Calculated properties

LaAlBr6 [P4_122]
functional: r2SCAN
D_calc: 2.75 g/cm3
signed distance to the hull of all other phases (positive above): 43 meV/atom
atomization energy per atom: 3.69 eV atom⁻¹

RhZr2N2Se2 [R-3m]
functional: r2SCAN
shear modulus: 35 GPa
elastic modulus (E): 97 GPa

ZnAlReO3N(210) [P-4m2]
functional: r2SCAN
remark: may be polar
γ_surf: 1.82 J m-2

Ac2AsN [P2_1/m]
functional: r2SCAN
formation energy: -1.48 eV atom⁻¹

BaTbCuSeS2 [Cmcm], (130) surface
functional: r2SCAN
γ_surf: 0.48 J m-2

IrVO4 [Cmmm]
functional: r2SCAN
formation energy: -1.76 eV atom⁻¹

Al3BC3 [P-3c1]
functional: HSE06
calculated Eg: 2.60 eV

Ge5Si3 [P-43m]
functional: HSE06 with spin-orbit coupling
calculated Eg: 0.93 eV

Cs2CaSiO4(101) [I-4]
functional: r2SCAN
remark: may be polar
γ_surf: 0.60 J m-2

BaCrO4(112) [I4_1/a], no spin
functional: r2SCAN
γ_surf: 0.42 J m-2

PbScIn9Hf(BO3)12(01-11) [P3]
functional: r2SCAN
γ_surf: 1.48 J m-2

Ca2CoNi3Si4 [P-4m2]
functional: r2SCAN
remark: the magnetic order is undecided
largest local moment: 0.89 μB
magnetisation μ0M: 0.07 T
unsigned degree of spin polarisation at EF: 9 %
energy by which FM order is favored over the best competing order: 3 meV per magnetic atom

Be2InPN4 [I-42m]
functional: HSE06
calculated Eg: 4.10 eV

NaAcTe2 [R-3m]
functional: HSE06
calculated Eg: 2.24 eV

Cu4Te5Se [Pmmn]
functional: r2SCAN+rVV10
shear modulus: 14 GPa
elastic modulus (E): 39 GPa

ScTiN2 [P4/nmm]
functional: r2SCAN
bulk elastic modulus: 248 GPa

ZnReSbO7 [P-3]
functional: HSE06
calculated direct band gap: 4.39 eV
calculated band gap in the presence of spin-orbit coupling: 4.34 eV

Ag9Au17Sb [Imm2], Sb in dilute solid solution
functional: r2SCAN
dopant solution energy: 0.54 eV
enthalpy of solution of the dopant at saturation: 0.61 eV
ΔV per solute atom: 7.2 Å^3
solute-vacancy binding energy: 0.26 eV

AcCuAs2(105) [I4/mmm]
functional: r2SCAN+rVV10
work function φ: 3.93 eV

Hg4BeSe5(110) [I-4]
functional: r2SCAN
γ_surf: 0.30 J m-2

PaVSiO7 [P213]
functional: HSE06
calculated Eg: 4.61 eV

Na3VO4 [Pnma]
functional: r2SCAN
electron self-trapping energy: 1.05 eV
electron polaron level below the CBM: 2.25 eV
energy gain from electron self-localization on a metal or metalloid atom: 1.05 eV

CaThBi2 [P4/mmm]
functional: r2SCAN
D_calc: 8.34 g/cm3
signed distance to the hull of all other phases (positive above): 43 meV/atom
atomization energy per atom: 4.08 eV atom⁻¹
total DOS at the Fermi energy: 0.19 per eV per atom

AlTe [P63/mmc]
functional: HSE06
calculated Eg: 1.94 eV